Simulation summary

compound & method & largest C-C bond length inside the adsorbate [Å] \\
\hline
cyclo-CH(SiCl)CHCHCHCH/CoSi$_2$(110) (Co/Si termination) & rev-vdW-DF2 & 1.56 \\
cyclo[CH(SiI$_2$)CHCHCHCH] on Ru/Si-terminated CsCl-type RuSi(110) & rev-vdW-DF2 & 1.53 \\